{"formula": "4H-silicon carbide", "case": "pair made of boron on the carbon site and boron on the carbon site (B_C–B_C), 4H polytype, charge -1, spin 1/2, on the quasi-cubic site of C and the quasi-cubic site of C, about Cs symmetry, nucleus: C with 4 Si at 1.88 to 1.91 Å, 3.1 Å from the atom with the most spin, mean of 2 alike", "xc": "HSE06", "isotropic ¹³C hyperfine coupling constant [MHz]": 17.5, "b(¹³C) (where A∥ = a + 2b) [MHz]": 4.81, "net unpaired spin inside the atomic Voronoi polyhedron [electrons]": 0.046, "local s-channel spin population (PAW-sphere projection) [electrons]": 0.003, "p contribution to the site's PAW-sphere spin magnetisation [electrons]": 0.025}